Calculated properties

At the r²SCAN level, an O atom (bonded to 2 In and 1 Ga at 1.82 to 2.20 Å) in a-InGaZnO₄ cooled at a rate of 3 × 10¹² K/s (non-defective cell, melt-quench realization 7) (remark: such values missed their lab check; a learned potential made the glass) shows a quadrupole coupling C_Q of ¹⁷O of 5.36 MHz and a field-gradient asymmetry η of 0.50.